MnMgP2S6 (space group C2); r²SCAN+rVV10; maximum local moment m_max 4.36 Bohr magnetons; saturation magnetization 0.00 T; min(E_non-FM) − EFM -5 meV per magnetic atom
SnBrCl (space group Pnma); r²SCAN+rVV10; volume per atom 28 Å³/atom
In3Mg (space group P63/mmc); GGA-PBE; total magnetic moment per atom 0.0 μB per atom
pyrochlore TaTlO3; HSE06 hybrid DFT; ΔHf -2.3 eV atom⁻¹
ScCuBaS3 (space group Cmcm); HSE06 hybrid DFT; volume per atom 21 Å³/atom
AlLuRbF7 (space group Cmcm); HSE06 hybrid DFT; calculated band gap Eg 8.6 eV
RuTiAgBaO6 (space group F-43m); HSE06 hybrid DFT; volume per atom 12 Å³/atom
AuCs2Br (space group P4/mmm); r²SCAN+rVV10; density ρ 5.94 g/cm^3; ΔE vs. competing phases 7 meV/atom; atomisation energy per atom 2.89 eV atom⁻¹